Task: estimate the r2SCAN ΔSCF on r2SCAN+rVV10 geometries result for a Cl atom (no bond to the surface; accepting 5 H bonds from N) of reacted HCl (split into Cl (with no bond to the surface) and H (on N)) on AlN(10-10), with one NH2 on each top Al and one H on each top N (coverage 1.08 per nm²) (remark: not checked against measurements; other products may be lower).
Answer: ΔBE(Cl 2p3/2) vs. Cl bonded to H in HCl(g) -6.09 eV, initial-state contribution to the chlorine 2p3/2 chemical shift from chlorine bonded to hydrogen in HCl vapour -3.56 eV and Cl 2p3/2 BE shift due to final-state effects, referenced to Cl bound to H in HCl vapor -2.53 eV